(101) surface of α-cristobalite SiO$_{2}$ with 4.9 Q³ silanols per nm², reaction La-O-H* + InMe3 → La-O-InMe2* + CH4 (next cycle's ligand exchange; following O-H* + LaCp3 → O-La(C5H5)2* + CpH and then O-La(C5H5)2* + H2O → O-La(C5H5)(OH)* + CpH and then O-La(C5H5)(OH)* + H2O → O-La(OH)2* + CpH; the grafted La is bonded to two O and two OH of the surface), simulation cell of area 1.63 nm²
functional: r2SCAN+rVV10
remark: this method missed its lab check on barriers; a higher saddle may lie on the way; the reference surface relaxed to a lower form; the starting fragment isn't quite the equation's
activation energy from the adsorbed state: 0.93 eV
barrier height measured from the separated reactants: -0.30 eV
reverse barrier from the adsorbed products: 1.63 eV

adatom-reconstructed clean Ge(111)-2×2, reaction SiCl4(g) → SiCl3* + Cl* (dissociative adsorption; SiCl3 goes to the Ge rest atom and Cl to the Ge adatom) at an adatom and the nearest rest atom (bare Ge and bare Ge), surface supercell of 1.66 nm²
functional: RPBE//r2SCAN+rVV10
remark: r2SCAN+rVV10 missed its lab check on barriers
activation energy from the adsorbed state: 0.83 eV
E$_{TS}$ − E(separated reactants): 1.08 eV
reverse barrier: 1.38 eV
overall reaction barrier, maximum energy rise from any state to a subsequent state: 1.08 eV

F-terminated α-Al$_{2}$O$_{3}$(0001) (15.3 F/nm²), ligand transfer F* + CH3COCl → Cl* + CH3COF, which hands Cl to a top Al atom (originally bonded to 3 O and 3 F), cell area 1.37 nm²
functional: HSE06-D3(BJ)//r2SCAN+rVV10
remark: r2SCAN+rVV10 missed its lab check on barriers; a higher saddle may lie on the way; a surface atom is also pulled from its site; the products lie above the transition state; the saddle covers only part of the step
activation energy from the adsorbed state: 1.89 eV
E$_{TS}$ − E$_{separated}$ reactants: 1.57 eV

H-covered InN(000-1), reaction Al(CH3)3(g) + H* → Al(CH3)2* + CH4(g) (exchange with a surface group; the molecule's C atom bonds to the surface group's H atom, and the rest of the molecule stays on the surface) at a surface N atom, H on three top atoms in four, 1.30 nm² cell
functional: r2SCAN+rVV10
remark: not checked against measurements
activation energy from the adsorbed state: 1.53 eV
E$_{TS}$ − E(separated reactants): -0.91 eV
reverse barrier from the adsorbed products: 0.51 eV

clean Y$_{2}$O$_{3}$(111) slab with the bixbyite structure, ligand transfer O* + PCl3 → O-PCl2* + Cl*, which hands Cl to a top Y atom (originally bonded to 5 O), cell area 1.94 nm²
functional: RPBE//r2SCAN+rVV10
remark: not checked against measurements; a barrierless path may exist; a lower path may exist; the ligand ends on another atom
activation energy from the adsorbed state: 0.16 eV
E$_{TS}$ − E$_{separated}$ reactants: 0.25 eV
reverse barrier: 2.53 eV
overall activation energy, taken as the largest climb from any state to a later one: 0.25 eV

silicon (100) surface in the 2×1 reconstruction with one chlorine atom at each end of every dimer, etch step Cl2(g) → Cl (held as an anion, near the surface but with no covalent bond to it) + Cl (on the site's own Si and its neighbour Ge), with the surface's Si-Ge parted (the first reaction of Cl2 near the Si-Ge back bond of (*Ge)2(*GeCl)SiCl; Ge in place of three of the site's Si neighbours), in-plane cell area of 1.18 nm²
functional: RPBE//r2SCAN+rVV10
remark: r2SCAN+rVV10 missed its lab check on barriers; another bond may react more easily
activation energy from the adsorbed state: 1.10 eV
energy of the transition state with respect to the infinitely separated reactants: 1.22 eV
reverse barrier: 0.33 eV
effective barrier (largest energy rise from an earlier to a later state along the pathway): 1.22 eV

($\bar{1}$11)-oriented β-ZrF$_{4}$ surface, ligand transfer F* + SiCl2(CH3)2 → Cl* + SiFCl(CH3)2, which hands Cl to a top Zr atom (originally bonded to 6 F), cell area 1.80 nm²
functional: ωB97M-V//r2SCAN+rVV10
remark: r2SCAN+rVV10 missed its lab check on barriers; the barrier may be largely the molecule's release from another site
activation energy from the adsorbed state: 1.06 eV
E$_{TS}$ − E$_{separated}$ reactants: 0.34 eV
reverse barrier from the adsorbed products: 1.05 eV
overall barrier including desorption (largest rise from any state to a later one): 1.06 eV

rutile TiO$_{2}$(110), clean surface, reaction ZnEt2 → ZnEt* + Et* (dissociative adsorption), surface supercell of 1.15 nm²
functional: r2SCAN+rVV10
remark: this method missed its lab check on barriers; sensitive to the slab's thickness
activation energy from the adsorbed state: 0.26 eV
E$_{TS}$ − E(separated reactants): -0.77 eV
reverse barrier: 0.71 eV
overall reaction barrier, maximum energy rise from any state to a subsequent state: 0.26 eV

hydroxylated bixbyite In2O3(111), with 3.4 bridging OH per nm², reaction O-GaEt2* + H2O → O-GaEt(OH)* + C2H6 (co-reactant's ligand exchange; following O-H* + GaEt3 → O-GaEt2* + C2H6; the grafted Ga is bonded to one O and one OH of the surface), 1.78 nm² cell
functional: RPBE//r2SCAN+rVV10
remark: r2SCAN+rVV10 missed its lab check on barriers; a higher saddle may lie on the way; the barrier may be largely the molecule's release from another site
activation energy from the adsorbed state: 1.14 eV
E$_{TS}$ − E(separated reactants): 0.72 eV
reverse barrier from the adsorbed products: 1.42 eV

pristine Cu(111) surface, reaction Si2H6 → SiH3* + SiH3* (dissociative adsorption), surface supercell of 0.88 nm²
functional: RPBE//r2SCAN+rVV10
remark: r2SCAN+rVV10 missed its lab check on barriers; the saddle may be that of another motion
activation energy from the adsorbed state: 0.17 eV
E$_{TS}$ − E(separated reactants): 0.47 eV
reverse barrier: -0.04 eV
overall reaction barrier, maximum energy rise from any state to a subsequent state: 0.51 eV

InF$_{3}$ (01$\bar{1}$2), ligand transfer F* + HI → I* + HF, which hands I to a top In atom (originally bonded to 6 F), cell area 1.17 nm²
functional: rev-vdW-DF2//r2SCAN+rVV10
remark: r2SCAN+rVV10 missed its lab check on barriers
activation energy from the adsorbed state: 0.16 eV
E$_{TS}$ − E$_{separated}$ reactants: -0.20 eV
reverse barrier from the adsorbed products: 0.87 eV

hydroxylated m-HfO$_{2}$($\bar{1}$11) with 2.3 terminal OH, 2.3 bridging OH and 2.3 H$_{2}$O per nm², reaction O-H* + AlCl3 → O-AlCl2* + HCl (first ligand exchange), simulation cell of area 1.31 nm²
functional: r2SCAN+rVV10
remark: this method missed its lab check on barriers; other bonds change too
activation energy from the adsorbed state: 0.72 eV
barrier height measured from the separated reactants: -2.32 eV
reverse barrier from the adsorbed products: 0.46 eV
overall energy barrier including desorption (largest rise from any state to a subsequent one): 0.92 eV

hydroxylated m-ZrO$_{2}$($\bar{1}$11) (2.3 terminal OH, 2.3 bridging OH and 2.3 H$_{2}$O per nm²), reaction O-H* + Sn(NMe2)4 → O-Sn(NMe2)3* + HNMe2 (first ligand exchange), surface supercell of 1.33 nm²
functional: ωB97M-V//r2SCAN+rVV10
remark: r2SCAN+rVV10 missed its lab check on barriers; a barrierless path may exist; a lower path may exist
activation energy from the adsorbed state: 0.15 eV
E$_{TS}$ − E(separated reactants): -1.08 eV
reverse barrier from the adsorbed products: 0.19 eV

bare GaAs film surface, (110) orientation, reaction ZnEt2 → ZnEt* + Et* (dissociative adsorption), surface supercell of 1.35 nm²
functional: r2SCAN+rVV10
remark: this method missed its lab check on barriers; no saddle was found; the barrier from the intact adsorbed state is unknown
E$_{act}$, measured from the start of the reaction coordinate: 0.00 eV

MgCl$_{2}$ (10$\bar{1}$4), ligand transfer Cl* + Si(CH3)3(NMe2) → NMe2* + SiCl(CH3)3, which hands NMe2 to a top Mg atom (originally bonded to 5 Cl), cell area 1.56 nm²
functional: ωB97M-V//r2SCAN+rVV10
remark: r2SCAN+rVV10 missed its lab check on barriers
activation energy from the adsorbed state: 2.41 eV
E$_{TS}$ − E$_{separated}$ reactants: 1.23 eV
reverse barrier from the adsorbed products: 0.19 eV

unpassivated InAs(110) surface, etch step (*As)2(*AsCl)InCl → the surface without it + InCl(g) (InCl leaving; once the site has reacted with 1 Cl2), cell area 1.57 nm²
functional: r2SCAN+rVV10
remark: not checked against measurements; it's only for a move to another site; other bonds change too; the saddle covers only part of the step; the saddle may be that of another motion
ΔE‡: 2.03 eV
reverse barrier from the adsorbed products: 0.54 eV
overall barrier including desorption (largest rise from any state to a later one): 2.52 eV

bare wurtzite ZnO(10-10), reaction H2 → H* + H* (dissociative adsorption), simulation cell of area 1.34 nm²
functional: rev-vdW-DF2//r2SCAN+rVV10
remark: r2SCAN+rVV10 missed its lab check on barriers
activation energy from the adsorbed state: 0.16 eV
barrier height measured from the separated reactants: 0.02 eV
effective barrier (largest climb from any state to a later one along the reaction path): 0.16 eV

NH$_{2}$/NH-terminated β-Si$_{3}$N$_{4}$(0001) (6.0 and 6.0 nm⁻², respectively), reaction N-SiH2Me* + NH3 → N-SiHMe(NH2)* + H2 (co-reactant's ligand exchange; following N-H* + SiH3Me → N-SiH2Me* + H2; the grafted Si is bonded to one NH of the surface), simulation cell of area 1.50 nm²
functional: RPBE//r2SCAN+rVV10
remark: r2SCAN+rVV10 missed its lab check on barriers
activation energy from the adsorbed state: 1.65 eV
barrier height measured from the separated reactants: 1.75 eV
reverse barrier from the adsorbed products: 1.91 eV
overall energy barrier including desorption (largest rise from any state to a subsequent one): 1.75 eV

pristine Ta(110) surface, reaction Me* → CH2* + H* (ligand's decomposition on a metal; following CH4 → Me* + H), surface supercell of 1.23 nm²
functional: rev-vdW-DF2//r2SCAN+rVV10
forward reaction barrier, E$_{a}$,fwd: 0.40 eV
reverse barrier: 0.99 eV

LaF$_{3}$ (0001), ligand transfer F* + AlCl(CH3)2 → CH3* + AlFCl(CH3), which hands CH3 to a top La atom (originally bonded to 9 F; already with 2 CH3 in place of as many F), cell area 1.33 nm²
functional: RPBE//r2SCAN+rVV10
remark: r2SCAN+rVV10 missed its lab check on barriers; a higher saddle may lie on the way
activation energy from the adsorbed state: 2.17 eV
E$_{TS}$ − E$_{separated}$ reactants: 1.63 eV
reverse barrier from the adsorbed products: 1.34 eV

GeSe (amorphous), reaction Ge-Se + NH3 → Ge-NH2 + H-Se of one molecule with one Ge-Se bond, at the bond giving the lowest saddle point located
functional: rev-vdW-DF2 on r2SCAN+rVV10 geometries
remark: barely checked against measurements; a learned potential made the glass; probably about 0.2 eV too low, to judge by coupled cluster on molecules
energy barrier relative to the most stable pre-reaction complex at the bond: 1.36 eV

SnO$_{2}$ (amorphous), reaction Sn-O + H2O → Sn-OH + H-O of one molecule with one Sn-O bond, one representative bond, d(Sn–O) = 2.05 Å, forming ∠Sn–O–Sn = 102° and 130°, attacked Sn bound to 6 O, leaving O to 3 Sn
functional: PBE0-D3(BJ) on r2SCAN+rVV10 geometries
remark: barely checked against measurements; a learned potential made the glass; other bonds change too; probably about 0.2 eV too low, to judge by coupled cluster on molecules; the search is unsure in glasses with a metal; includes the molecule's move from another atom, where it may react more easily; the attacked bond doesn't fully break
energy barrier relative to the most stable pre-reaction complex at the bond: 0.06 eV

(OH + H)/Si$_{0.5}$Ge$_{0.5}$(100) (one Si–OH and one Ge–H per dimer, alternate sides of the row), etch step (*GeH)(*Si)2Si(OH) + HF(g) + HF(g) → (*GeH)(*Si)2SiF + HF(g) + H2O(g) (HF replacing OH, with a second HF as the proton's relay), scission of the 1.66 Å bond at the Si center initially coordinated by one O (1.66 Å), two Si (2.35, 2.36 Å) and one Ge (2.47 Å), 1.22 nm² cell
functional: HSE06-D3(BJ)//r2SCAN+rVV10
remark: r2SCAN+rVV10 missed its lab check on barriers; one random arrangement of the alloy
activation energy from the adsorbed state: 1.03 eV
energy of the transition state with respect to the infinitely separated reactants: -0.29 eV
reverse barrier from the adsorbed products: 0.82 eV
overall energy barrier (largest increase from any state to a subsequent one, including desorption): 1.03 eV

AlN(10$\bar{1}$0) surface with one OH on every surface Al atom and one H on every surface N atom, etch step *Al + *OH + HF(g) + HF(g) → *Al-F + HF(g) + H2O(g) (HF turning OH into H2O, with a second HF as the proton's relay), in-plane cell area of 0.93 nm²
functional: HSE06-D3(BJ)//r2SCAN+rVV10
remark: not checked against measurements; the surface is metastable, as it has a lower form
activation energy from the adsorbed state: 0.46 eV
energy of the transition state with respect to the infinitely separated reactants: -1.00 eV
reverse barrier from the adsorbed products: 0.25 eV
overall energy barrier (largest increase from any state to a subsequent one, including desorption): 1.08 eV